DFT results

At the optB88-vdW//rev-vdW-DF2 level, the surface step Ti(NH2)I3* + H* → Ti(NH2)I2* + HI* on the N/Ti-terminated (100) face of TiN (remark: this method puts whole depositions too far uphill) shows a ΔEr (each adsorbed species calculated separately) of 2.00 eV.
According to r2SCAN molecular dynamics, one impact of a neutral 15 eV Ar atom on Cl-passivated 2×1 Si(100) surface with each dimer atom capped by a single Cl (incident along the normal, aimed at a point 0.1 Å from the middle of the widest gap between the top atoms, on a line that passes 1.90 Å from Si 1.2 Å below the top and 0.15 Å from Si 2.5 Å below the top, slab at 0 K, depths below the host's highest atom, negative above it) (remark: the total energy wasn't well conserved; one trajectory, not a mean) has an E_kin,slab(t = 533.4 fs) of 2.73 eV and an E_kin,slab(t = 575.4 fs) of 2.05 eV.
At the transition-state theory on rev-vdW-DF2//r2SCAN+rVV10 level, the reaction Ru(dmbd)(CO)3 → Ru(CO)3* + dmbd* (Ru(dmbd)(CO)3 = tricarbonyl(2,3-dimethylbutadiene)ruthenium) at a full inhibitor layer of butylphosphonic acid (bound by BuPO3H2 → PC4H10O3* + ½ H2; 5.4 per nm²) on clean copper (111) surface (1.48 nm² slab cell, gas phase at 10 Pa) (remark: not checked against measurements; a surface atom is drawn up, over an unknown barrier; from a constrained structure, not a true saddle; its electronic state is in doubt; the final products' energy is unknown; the top may be a constrained point on the way into the layer; with estimated vibrations) shows a log10 of the site-normalised net rate (s⁻¹) at 150 °C, parallel reactions not considered of -43.4, a log10 of the site-normalised net rate (s⁻¹) at 250 °C, parallel reactions not considered of -35.8 and a log10 of the site-normalised net rate (s⁻¹) at 350 °C, parallel reactions not considered of -30.6.
At the RPBE//rev-vdW-DF2 level, Al(CH2CHCH2)I* dissociation to Al(CH2CHCH2)* + I* on the IrAl(110) surface exposing both Al and Ir (remark: DFT didn't follow the whole path) shows an activation barrier relative to the adsorbed reactant of 0.48 eV.
According to PBEsol, randomly placed Ru vacancies in Ru2Si (Pnma) (6.2 per 100 lattice sites, or 9% of the Ru sites) has a smallest nearest-neighbour separation between silicon atoms of 2.76 Å, a smallest separation between any silicon atom and its nearest ruthenium neighbour of 2.27 Å and a smallest nearest-neighbour separation between ruthenium atoms of 2.51 Å.
At the r2SCAN level, a Ga atom (neighbours O at 1.84, 1.85, 1.86 and 1.89 Å; nearest metal Ga at 3.28 Å; 3.02 Å from the defect) at interstitial H (charge 0; as unbonded H; nearest metals Ga at 2.2 Å, Ga at 2.9 Å, Ga at 3.0 Å, Ga at 3.1 Å and Ga at 3.1 Å) in amorphous oxide of In and Ga in the atomic ratio 1:5 (remark: a learned potential made the glass; this form is never the stable one in HSE06) shows a s-orbital spin population in the atom's PAW sphere of -0.001 electrons, a p-projected spin density integrated over the atomic PAW sphere of -0.001 electrons and a d-projected spin population within the atomic PAW sphere of 0.000 electrons.
According to harmonic transition-state theory on optB88-vdW//rev-vdW-DF2, scission of surface-bound CCHCHCCHC into surface-bound CCHCHC and CHC on Ni(111) (remark: the same calculation in rev-vdW-DF2 missed its lab check on barriers; the barrier may be too low, as DFT didn't follow the whole path) has a decadic logarithm of the forward rate coefficient in s⁻¹ at 200 °C of 1.1, a decadic logarithm of the forward rate coefficient in s⁻¹ at 300 °C of 3.2, a decadic logarithm of the forward rate coefficient in s⁻¹ at 400 °C of 4.7 and a log10 of the site-normalized backward rate constant in s⁻¹ at unit coverages, 300 °C of 5.2.
At the HSE06 level, Hf-site Zn near the a-HfO2/a-InGaZn4O7 interface (a-HfO2 side, 4.7 Å from interface 1, site with 7 O nearest neighbors) (remark: one site in one model; shallow levels aren't counted; its depth differs with its charge) shows a thermodynamically stable charge state with EF at the valence band maximum of amorphous InGaZn4O7 of 0.00 e and a stable charge state at the CBM of amorphous InGaZn4O7 of -2 e.
At the optB88-vdW//rev-vdW-DF2 level, the reaction AlHI* → AlI* + H* on Al/Ni-terminated NiAl(110) (remark: this method puts whole depositions too far uphill) shows a ΔEr (each adsorbed species calculated separately) of -0.14 eV.
At the HSE06 on r2SCAN geometries level, an O atom (bonded to 2 Ga and 2 Zn; 3.24 Å from the defect) at interstitial H (charge -1; as a hydroxyl; nearest metals Ga at 2.6 Å, Ga at 2.6 Å, Zn at 3.1 Å, Zn at 3.1 Å and Zn at 3.2 Å) in a-InGaZnO4 cooled at a rate of 3 × 10¹² K/s (remark: such values missed their lab check; a learned potential made the glass; metals trap two of the electrons, and in HSE06 such forms are almost never as stable as charge +1; includes a lasting rearrangement of the glass) shows a C_Q (e²qQ/h) of ¹⁷O of -3.36 MHz.
According to LDA, antipolar orthorhombic (Pbca) HfO2 co-doped with 6.25 cat.% La and 6.25 cat.% Ta (relaxed lattice parameters and positions (zero stress), one Hf28La2Ta2O64 SQS, no configurational averaging) (remark: not checked against measurements) has an energy difference from the polar Pca2_1 phase, E − E(Pca2_1) of -18.1 meV per formula unit.
At the r2SCAN ΔSCF on r2SCAN+rVV10 geometries level, a Cl atom (in Cl2MoO; bonded to Mo, and to W of the surface) of the adsorbed product of the step MoO2Cl2 → MoOCl2* + O* on adsorbate-free W(110) (adsorbed at an areal density of 0.88/nm²) (remark: not checked against measurements; the product may have lower forms) shows a Cl 2p3/2 BE shift (after adding the work function of the surface without adsorbates, reference: Cl attached to Mo in MoO2Cl2 vapor) of -3.02 eV, a Cl 2p3/2 XPS shift due to initial-state effects, relative to Mo-bound Cl in MoO2Cl2 vapor, after adding the work function of the surface without adsorbate of -0.35 eV and a final-state contribution to the Cl 2p3/2 core-level shift relative to Cl bonded to Mo in gas-phase MoO2Cl2, with the work function of the adsorbate-free surface added of -2.67 eV.
According to transition-state theory on r2SCAN+rVV10, the reaction Ru(EtCp)2 → C14H17Ru* + H* (by C-H scission; Ru(EtCp)2 = bis(ethylcyclopentadienyl)ruthenium) at a full inhibitor layer of 3-hexyne (bound by hexyne → C6H9* + ½ H2; 3.4 per nm²) on clean cobalt (0001) surface (1.47 nm² slab cell, gas phase at 10 Pa) (remark: not checked against measurements; a higher saddle may lie on the way; an unconfirmed saddle; assumes that the H is carried off; with estimated vibrations) has a log10 of the site-normalised net rate (s⁻¹) at 150 °C, parallel reactions not considered of -17.6, a log10 of the site-normalised net rate (s⁻¹) at 250 °C, parallel reactions not considered of -14.5 and a log10 of the site-normalised net rate (s⁻¹) at 350 °C, parallel reactions not considered of -12.4.
At the rev-vdW-DF2 level, atomic Br adlayer on Si-terminated TaSi2(10-12) (slab area 1.53 × 10⁻¹⁴ cm² per cell) shows an electron work function at a surface coverage of 0.7 nm⁻² of 4.83 eV, an average QTAIM (Bader) charge per adsorbate at 0.7 nm⁻² of -0.57 e, an electron work function at a surface coverage of 2.6 nm⁻² of 4.58 eV, an average QTAIM (Bader) charge per adsorbate at 2.6 nm⁻² of -0.57 e, an electron work function at a surface coverage of 3.9 nm⁻² of 4.47 eV and an average QTAIM (Bader) charge per adsorbate at 3.9 nm⁻² of -0.57 e.
At the PBE0-D3(BJ) on r2SCAN+rVV10 geometries level, the reaction Si-N + H2 → Si-H + H-N of one molecule with one Si-N bond in amorphous Si3N4 (at one 1.75 Å bond picked as typical, with the attacked Si bonded to 4 N, and the leaving N to 3 Si at angles of 113° and 123° to the bond) (remark: a learned potential made the glass; the attacked bond doesn't fully break) shows a theoretical HOMO–LUMO gap of the transition-state cell at Γ of 5.17 eV and a theoretical band gap Eg of the simulation cell (Γ point, product) of 5.14 eV.
According to RPBE//rev-vdW-DF2, the reaction H2* + Cl* → HCl* + H* on Al-terminated θ-CuAl2(001) has a ΔE‡ from the separately adsorbed reactants of 1.59 eV.